{"compound": "tetragonal PtCo3Fe3Mn", "space_group": "No. 99", "system": "-1% biaxial strain parallel to (001)", "method": "LDA", "remark": "not the ground state; doubtful", "energy difference ΔE with respect to the unstrained lattice [meV per atom]": 2.853, "mean in-plane stress σ∥ (positive = tensile) [GPa]": -4.550}